Computed values

At the PBEsol+DMFT at 600 K with a fixed double counting, paramagnetic level, Li2Ni7 in P-31m (double counting: fixed, kelvin: 600) shows a paramagnet's gap by DMFT of 0.0 eV, a mass enhancement by DMFT of 2.0, an electronic heat capacity coefficient γ by DMFT, per formula unit of 78.1 mJ/(mol K²), a paramagnet's largest lasting local moment along one axis by DMFT of 0.3 μB and a largest instantaneous local moment along one axis by DMFT of 1.02 μB.
At the PBEsol+DMFT at 600 K with a fixed double counting, paramagnetic level, Fe3MnB in Cmcm (double counting: fixed, kelvin: 600) shows a paramagnet's gap by DMFT of 0.0 eV, a paramagnet's largest lasting local moment along one axis by DMFT of 2.9 μB and a largest instantaneous local moment along one axis by DMFT of 3.25 μB.